Within MACE-MPA-0 (machine-learned potential), BeZnPb2As4 in I-42m is found to have a shear modulus (Hill average) of 19.59 GPa, a Young's modulus (Hill average) of 52.91 GPa, an elastic constant C11 of 79.00 GPa, an elastic constant C12 of 52.01 GPa, an elastic constant C13 of 49.88 GPa and an elastic constant C33 of 70.88 GPa.
C3H20N4O10 in Fmm2 (at 2 GPa) was studied in rVV10, where its lowest optical phonon at the zone centre (negative if imaginary) equals 64.36 cm⁻¹.
Y2S2Te in Immm, #71 was studied in hybrid DFT (HSE06), where its calculated band gap equals 2.6 eV.
Al4Ni3Rh in P4/mmm, #123 was studied in SevenNet-0 (machine-learned potential), where its volume equals 12 Å³/atom.
Sn3Se5Te in Cm, #8 (with the lattice vectors of Mo3Se5Te) was studied in rev-vdW-DF2, where its density of states within about 0.2 eV of the Fermi level equals 0.460 states/eV per atom.
Within PET-OMat-S (machine-learned potential), NiAuF6 in P3, #143 is found to have a volume of 14 Å³/atom.
ordered Cd0.5Hg0.5Se in P4/mmm, #123 was studied in DFT-LDA, where its elastic constant C13 equals 46.21 GPa, its elastic constant C33 equals 151.2 GPa, its elastic constant C44 equals 22.94 GPa, its Poisson's ratio (Hill average) equals 0.324, its longitudinal speed of sound in a polycrystal equals 3.777 km/s and its transverse speed of sound in a polycrystal equals 1.927 km/s.
Experimentally, SnTe (Fm-3m) has a band gap of 0.18 eV. SnTe in Pnma, #62 was studied in hybrid DFT (HSE06), where its calculated smallest direct gap equals 0.981 eV.
Within DFT (r2SCAN), AgLaSbF in P4/nmm, #129 is found to have a formation energy of -2.0 eV/atom.
Re2GaC in C2/m was studied in PET-OMAD-S (machine-learned potential), where its lowest optical phonon at the zone centre (negative if imaginary) equals 48.11 cm⁻¹.
Within MACE-MPA-0 (machine-learned potential), Pd3CoTi8 in P4/mmm, #123 is found to have a volume of 16 Å³/atom.
Within hybrid DFT (HSE06), CuNiRh6 in C2/m, #12 is found to have a formation energy of 0.0 eV/atom.
Within DFT (r2SCAN), InLaCa2S4 in Imma, #74 (Imma site ordering, fraction of unlike pairs = 46%) is found to have a volume of 26 Å³/atom.
Within r2SCAN+rVV10, PtSnTiSe6 in P3m1, #156 (ε_[1-100] = +2%, uniaxial) is found to have a reflectance at 589 nm of 44.57 %, a refractive index at 589 nm of 3.795, an extinction coefficient at 589 nm of 2.096, a refractive index at 193 nm of 2.245 and an extinction coefficient at 193 nm of 2.047.
Within DFT (r2SCAN), BaBF5 in Pmn21 is found to have a lattice constant a of 4.985 Å, a lattice constant b of 8.471 Å, a lattice constant c of 4.467 Å, a density of 4.281 g/cm³ and a mean distance to the nearest neighbour of 1.768 Å.
Within DFT (PBEsol), CoTiF6 in Fm-3m (on the lattice of MnTiF6) is found to have a calculated band gap of 0.0 eV.
SnTiBa2O6 in Fm-3m, #225 (under biaxial strain of -0.75% in the (001) plane) was studied in AM05, where its calculated smallest direct gap equals 2.783 eV.
CoPu2 in P-62m, #189 was studied in rVV10, where its magnetic moment equals 3.5 μB/atom.
Hg2Pt2Ga in C2/c was studied in PET-OMat-S (machine-learned potential), where its elastic Debye temperature equals 159.2 K.
Within DFT (r2SCAN), Al3AgAu2Ca3 in P-62m, #189 (with the lattice vectors of Ca3Au2AgIn3) (remark: doubtful) is found to have a density of states within about 0.2 eV of the Fermi level of 0.504 states/eV per atom.
Al7Cu2Pt5 in Cmmm, #65 (under biaxial strain of -0.8% in the (001) plane) was studied in DFT (r2SCAN), where its lattice constant a equals 4.078 Å, its lattice constant b equals 28.56 Å, its lattice constant c equals 3.341 Å, its density equals 11.02 g/cm³, its mean distance to the nearest neighbour equals 2.614 Å and its shortest distance from Cu to its first shell of neighbours equals 2.602 Å.
Zr2GePTe2 in P-4m2, #115 was studied in rev-vdW-DF2 (remark: without LO-TO splitting), where its highest zone-center phonon equals 306 cm-1.
ordered Ba0.25Sr0.75O in Pm-3m, #221 was studied in DFT (r2SCAN), where its hole mass (harmonic mean over directions) equals 0.893 m_e.
B7NP6 in I-4m2 was studied in r2SCAN+D3(BJ), where its calculated band gap equals 0.8 eV.